Simulation summary

C10H8O6Pb [C2/c] by r2SCAN+rVV10 shifted to the HSE06 gap => long-wavelength index of refraction 1.81, high-frequency dielectric constant ε_∞ 3.29, n at 589 nm 1.85, long-wavelength Δn 0.136, optical anisotropy Δn (589 nm) 0.154, Abbe number 30
C11H14Ag2I3NS2 [P-1, no. 2] by r2SCAN+rVV10 shifted to the HSE06 gap => long-wavelength index of refraction 1.99, high-frequency dielectric constant ε_∞ 3.94, n at 589 nm 2.07, long-wavelength Δn 0.262, optical anisotropy Δn (589 nm) 0.323, Abbe number 14
RbAuCl2 [R-3m, no. 166] by r2SCAN+rVV10 shifted to the HSE06 gap => long-wavelength index of refraction 1.58, high-frequency dielectric constant ε_∞ 2.49, n at 589 nm 1.60, long-wavelength Δn 0.161, optical anisotropy Δn (589 nm) 0.171, Abbe number 38
C11H12O7S [P21/m, no. 11] by r2SCAN+rVV10 shifted to the HSE06 gap => long-wavelength index of refraction 1.71, high-frequency dielectric constant ε_∞ 2.94, n at 589 nm 1.75, long-wavelength Δn 0.326, optical anisotropy Δn (589 nm) 0.363, Abbe number 27
TiPdPb [F-43m, no. 216] by r2SCAN shifted to the HSE06 gap => long-wavelength index of refraction 4.74, high-frequency dielectric constant ε_∞ 22.5, n at 589 nm 5.27, direct optical absorption onset E_onset at 1 μm⁻¹ 1.49 eV, calculated absorption onset relative to the band gap 0.90 eV, direct optical absorption onset E_onset at 10 μm⁻¹ 1.51 eV
CaPb2TeO6 [P21/c] by r2SCAN shifted to the HSE06 gap with spin–orbit coupling => long-wavelength index of refraction 2.19, high-frequency dielectric constant ε_∞ 4.80, n at 589 nm 2.27, long-wavelength Δn 0.050, optical anisotropy Δn (589 nm) 0.060, Abbe number 20
C13H19N5O3 [P-1] by r2SCAN+rVV10 shifted to the HSE06 gap => long-wavelength index of refraction 1.66, high-frequency dielectric constant ε_∞ 2.75, n at 589 nm 1.68, long-wavelength Δn 0.260, optical anisotropy Δn (589 nm) 0.285, Abbe number 35
CaMg14MnO16 [Pmmm, no. 47] by r2SCAN+U shifted to the HSE06 gap => long-wavelength index of refraction 1.73, high-frequency dielectric constant ε_∞ 3.01, n at 589 nm 1.75, long-wavelength Δn 0.013, optical anisotropy Δn (589 nm) 0.014, Abbe number 56